Crystal; Space group; System; Method; Remark; Result
Al2In3P4Sb(010) slab; Cm; 8.2-Å-thick slab; DFT (PBEsol); -; specific surface energy 0.7 J/m²
CN5Ti6; C2/m; oxygen at the nitrogen position (O_N) (site 3 of 3), 10% O doping; DFT (r2SCAN); -; "lattice parameter a 15.61 Å; lattice parameter b 3.004 Å; c-axis length 5.215 Å; average distance from the dopant site to its 6 nearest neighbors 2.192 Å; relative change in volume per atom 0.279 %"
ordered Cs0.5Rb0.5H; R-3m; -; PBE+D4; doubtful; harmonic average of the effective mass of holes over crystal directions 0.721 m₀
CNbV; P3m1; -; DFT (r2SCAN); -; electronic density of states near the Fermi level (within about 0.4 eV) 0.531 states/eV per atom
MoTaS4; P-6m2; neutral H interstitial, 24-atom cell, from the pure elements; PET-OMat-S (machine-learned potential); doubtful: it includes the strain energy of another functional's geometry; formation energy -0.1 eV
MgRh6As4; P-6m2; Fe substituting for Rh (4-fold site), 1 in 18; DFT (PBEsol); -; electronic density of states near the Fermi level (within about 0.4 eV) 0.491 states/eV per atom
GeHfN4Si; Pm; -; PET-OMAD-S (machine-learned potential); -; "Hill shear modulus 55.93 GPa; E_VRH 152.4 GPa; max. Γ phonon freq. (computed cell) 968.2 cm^-1; polycrystalline Poisson's ratio ν (Hill average) 0.362; longitudinal wave velocity of the polycrystalline aggregate 6.482 km s⁻¹; vt (polycrystal) 3.014 km s⁻¹"
ordered Mg0.5Hg0.5Se; R3m; tellurium at the selenium position (Te_Se) (next to 1 Hg and 3 Mg), 1/14 substitution; PET-OMat-S (machine-learned potential); -; ΔE_sub 0.6 eV